First-principles data

ordered Sc0.6In0.4N (C2/m), (100)-oriented surface, t_film = 9.2 Å by GGA-PBE (remark: doubtful: it includes the strain energy of another functional's geometry) => surface energy σ 2.20 J/m^2
LiNiP (P4/nmm), (100)-oriented surface, t_film = 5.6 Å by PET-OMat-S (machine-learned potential) => surface energy σ 0.88 J/m^2
low-temperature Ni3Sn2, (001)-oriented surface, t_film = 4.1 Å by GGA-PBE => surface energy σ 1.08 J/m^2
AgIn2 (P-3m1), (10-11) surface, 10.7 Å film by GGA-PBE => surface energy σ 0.48 J/m^2
In5As3Sb2 (R3m), (11-20) surface, 8.9 Å film by PBE+D3(BJ) (remark: doubtful: it includes the strain energy of another functional's geometry) => surface energy σ 0.54 J/m^2
zincblende GaN, (110)-oriented surface, t_film = 14.6 Å by r²SCAN => surface energy σ 2.02 J/m^2
Al6As2P3Sb (C2), (100)-oriented surface, t_film = 18.0 Å by LAK (remark: doubtful: it includes the strain energy of another functional's geometry) => surface energy σ 0.94 J/m^2
AlAsInSb (R3m), (11-20)-oriented surface, t_film = 7.8 Å by GGA-PBEsol => surface energy σ 0.44 J/m^2
ordered Mg0.2Hg0.8S (I-4m2), (100)-oriented surface, t_film = 6.2 Å by GGA-PBEsol => surface energy σ 0.34 J/m^2
CoNiSi4 (P4/mmm), (101)-oriented surface, t_film = 12.3 Å by LDA (remark: doubtful: it includes the strain energy of another functional's geometry) => surface energy σ 1.72 J/m^2
GeN2Zn (R3m), (11-20)-oriented surface, t_film = 9.6 Å by GGA-PBE (remark: doubtful: it includes the strain energy of another functional's geometry) => surface energy σ 1.11 J/m^2
Si2GeN4 (P21/m), (010) surface, 7.4 Å film by PBE+D3(BJ) (remark: doubtful: it includes the strain energy of another functional's geometry) => surface energy σ 2.74 J/m^2